Computed values

Within DFT (LDA), Ti-doped polar orthorhombic HfO₂ (Pca2₁) with Ti on 6.25% of cation sites (+2% biaxial strain relative to the polar phase's (001) plane, lowest-energy orientation for this phase, one Hf₃₀Ti₂O₆₄ SQS cell) (remark: not checked against measurements) is found to have an energy relative to the polar o-phase (Pca2_1) film of -11.9 meV per formula unit.
Within DFT (r2SCAN), polar orthorhombic (Pca21) HfO2 with Sc on 6.25% of the cation sites and compensating vacancies on 1.56% of the O sites (clamped to the polar phase's (001) plane at -2% biaxial strain, in its own lowest orientation, one quasi-random Hf30Sc2O63 cell) (remark: not checked against measurements) is found to have an energy relative to the polar o-phase (Pca2_1) film of -24.8 meV per formula unit.
Within HSE06 on r2SCAN+rVV10 geometries, Ga-doped tetragonal (P42/nmc) ZrO₂ with Ga on 6.25% of cation sites and compensating vacancies on 1.56% of O sites (0% biaxial strain relative to the polar phase's (111) plane, lowest-energy orientation for this phase, one Zr₃₀Ga₂O₆₃ SQS cell) (remark: the same calculation in r2SCAN+rVV10 missed its lab check) is found to have an energy relative to the polar o-phase (Pca2_1) film of 3.5 meV per formula unit.
ZrO₂:Er (Pca2₁, 6.25% cation-site substitution, 1.56% of O sites vacant for charge balance) (0% biaxial strain relative to the polar phase's (001) plane, lowest-energy orientation for this phase, one Zr₃₀Er₂O₆₃ SQS cell) was studied in DFT (LDA) (remark: not checked against measurements), where its energy relative to the polar o-phase (Pca2_1) film equals 0.0 meV per formula unit.
Within r2SCAN+rVV10, the antipolar Pbca phase of HfO₂ with Y substituted on 12.5% of the cation sites and 3.12% of the O sites vacant for charge compensation (-2% biaxial strain relative to the polar phase's (111) plane, lowest-energy orientation for this phase, one Hf₂₈Y₄O₆₂ SQS cell) (remark: not checked against measurements) is found to have an energy relative to the polar o-phase (Pca2_1) film of 2.7 meV per formula unit.
Within HSE06 on r2SCAN+rVV10 geometries, Gd-doped tetragonal (P42/nmc) HfO₂ with Gd on 6.25% of cation sites and compensating vacancies on 1.56% of O sites (-2% biaxial strain relative to the polar phase's (001) plane, lowest-energy orientation for this phase, one Hf₃₀Gd₂O₆₃ SQS cell) (remark: the same calculation in r2SCAN+rVV10 missed its lab check) is found to have an energy relative to the polar o-phase (Pca2_1) film of 27.2 meV per formula unit.
monoclinic P21/c Hf₀.₅Zr₀.₅O₂ doped with 12.5% Ce on the cation sites (0% biaxial strain relative to the polar phase's (001) plane, lowest-energy orientation for this phase, one Hf₁₄Zr₁₄Ce₄O₆₄ SQS cell) was studied in HSE06 on r2SCAN+rVV10 geometries (remark: not checked against measurements), where its energy relative to the polar o-phase (Pca2_1) film equals -29.4 meV per formula unit.
Hf₀.₅Zr₀.₅O₂:Sr (Pca2₁, 3.12% cation-site substitution, 1.56% of O sites vacant for charge balance) (+2% biaxial strain relative to the polar phase's (001) plane, lowest-energy orientation for this phase, one Zr₁₆Hf₁₅SrO₆₃ SQS cell) was studied in r2SCAN+rVV10 (remark: not checked against measurements), where its energy relative to the polar o-phase (Pca2_1) film equals -15.3 meV per formula unit.
antipolar orthorhombic (Pbca) HfO2 with La on 6.25% of the cation sites and compensating vacancies on 1.56% of the O sites (clamped to the polar phase's (111) plane at +1% biaxial strain, in its own lowest orientation, one quasi-random Hf30La2O63 cell) was studied in r2SCAN+rVV10 (remark: not checked against measurements), where its energy relative to the polar o-phase (Pca2_1) film equals -11.9 meV per formula unit.
Within DFT-PBEsol, Ti-doped polar orthorhombic Hf₀.₅Zr₀.₅O₂ (Pca2₁) with Ti on 12.5% of cation sites (0% biaxial strain relative to the polar phase's (111) plane, lowest-energy orientation for this phase, one Hf₁₄Zr₁₄Ti₄O₆₄ SQS cell) (remark: not checked against measurements) is found to have an energy relative to the polar o-phase (Pca2_1) film of 0.0 meV per formula unit.
the antipolar Pbca phase of Hf₀.₅Zr₀.₅O₂ with Be substituted on 3.12% of the cation sites and 1.56% of the O sites vacant for charge compensation (-2% biaxial strain relative to the polar phase's (111) plane, lowest-energy orientation for this phase, one Zr₁₆Hf₁₅BeO₆₃ SQS cell) was studied in DFT (r2SCAN) (remark: not checked against measurements), where its energy relative to the polar o-phase (Pca2_1) film equals -14.1 meV per formula unit.
Ca-doped tetragonal (P42/nmc) HfO₂ with Ca on 6.25% of cation sites and compensating vacancies on 3.12% of O sites (-2% biaxial strain relative to the polar phase's (001) plane, lowest-energy orientation for this phase, one Hf₃₀Ca₂O₆₂ SQS cell) was studied in r2SCAN+rVV10 (remark: this method missed its lab check; the tetragonal cell is distorted, and is tetragonal only on average), where its energy relative to the polar o-phase (Pca2_1) film equals -7.4 meV per formula unit.
Within HSE06 on r2SCAN+rVV10 geometries, Mg-doped tetragonal (P42/nmc) Hf₀.₅Zr₀.₅O₂ with Mg on 6.25% of cation sites and compensating vacancies on 3.12% of O sites (0% biaxial strain relative to the polar phase's (111) plane, lowest-energy orientation for this phase, one Hf₁₅Zr₁₅Mg₂O₆₂ SQS cell) (remark: the same calculation in r2SCAN+rVV10 missed its lab check; the tetragonal cell is distorted, and is tetragonal only on average) is found to have an energy relative to the polar o-phase (Pca2_1) film of 5.8 meV per formula unit.
monoclinic P21/c ZrO₂ doped with 12.5% Ti on the cation sites (+2% biaxial strain relative to the polar phase's (111) plane, lowest-energy orientation for this phase, one Zr₂₈Ti₄O₆₄ SQS cell) was studied in HSE06 on r2SCAN+rVV10 geometries (remark: not checked against measurements; the polar phase is strongly distorted), where its energy relative to the polar o-phase (Pca2_1) film equals 1.8 meV per formula unit.
Within DFT (r2SCAN), Ce-doped tetragonal HfO₂ (P42/nmc) with 12.5% of the cation sites substituted (+2% biaxial strain relative to the polar phase's (001) plane, lowest-energy orientation for this phase, one Hf₂₈Ce₄O₆₄ SQS cell) (remark: the same calculation in r2SCAN+rVV10 missed its lab check; the tetragonal cell is distorted, and is tetragonal only on average) is found to have an energy relative to the polar o-phase (Pca2_1) film of -9.6 meV per formula unit.
tetragonal (P42/nmc) Hf0.5Zr0.5O2 with Ba on 3.12% of the cation sites and compensating vacancies on 1.56% of the O sites (clamped to the polar phase's (111) plane at 0% biaxial strain, in its own lowest orientation, one quasi-random Zr16Hf15BaO63 cell) was studied in HSE06 on r2SCAN+rVV10 geometries (remark: the same calculation in r2SCAN+rVV10 missed its lab check; the tetragonal cell is distorted, and is tetragonal only on average), where its energy relative to the polar o-phase (Pca2_1) film equals 39.7 meV per formula unit.
the antipolar Pbca phase of HfO₂ with Be substituted on 3.12% of the cation sites and 1.56% of the O sites vacant for charge compensation (+2% biaxial strain relative to the polar phase's (001) plane, lowest-energy orientation for this phase, one Hf₃₁BeO₆₃ SQS cell) was studied in r2SCAN+rVV10 (remark: not checked against measurements), where its energy relative to the polar o-phase (Pca2_1) film equals -7.2 meV per formula unit.
Within DFT-PBEsol, tetragonal (P42/nmc) ZrO2 with N on 3.12% of the anion sites and compensating vacancies on 1.56% of the O sites (clamped to the polar phase's (111) plane at -2% biaxial strain, in its own lowest orientation, Zr32O61N2 cell) (remark: the same calculation in r2SCAN+rVV10 missed its lab check) is found to have an energy relative to the polar o-phase (Pca2_1) film of -7.5 meV per formula unit.
Within DFT (r2SCAN), the antipolar Pbca phase of HfO₂ with Ba substituted on 6.25% of the cation sites and 3.12% of the O sites vacant for charge compensation (-2% biaxial strain relative to the polar phase's (001) plane, lowest-energy orientation for this phase, one Hf₃₀Ba₂O₆₂ SQS cell) (remark: not checked against measurements) is found to have an energy relative to the polar o-phase (Pca2_1) film of -52.1 meV per formula unit.
Within HSE06 on r2SCAN+rVV10 geometries, Gd-doped tetragonal (P42/nmc) HfO₂ with Gd on 12.5% of cation sites and compensating vacancies on 3.12% of O sites (+2% biaxial strain relative to the polar phase's (001) plane, lowest-energy orientation for this phase, one Hf₂₈Gd₄O₆₂ SQS cell) (remark: the same calculation in r2SCAN+rVV10 missed its lab check; the tetragonal cell is distorted, and is tetragonal only on average) is found to have an energy relative to the polar o-phase (Pca2_1) film of -4.8 meV per formula unit.